First-principles data

Task: estimate the MACE-MPA-0+D3(BJ) (machine-learned potential) result for hafnium silicate (space group I4$_1$/amd) (+3% biaxial strain parallel to (001)).
Answer: energy relative to the unstrained cell 22.11 meV/atom and mean in-plane stress, positive in tension 9.869 GPa

Q: What does HSE give for SnGe3RuP4 (space group P1)?
A: The mean distance from Sn to its 4 nearest neighbours is 2.488 Å.

Task: estimate the MACE-MPA-0 (machine-learned potential) result for LaLuTa2O8 (space group C2).
Answer: energy of formation -3.42 eV/atom

Task: estimate the r²SCAN result for As2 Ca3 P1 (space group P$\bar{6}$2m) (under uniaxial strain of +0.75% in the [0001] direction).
Answer: mean transverse strain -0.134 %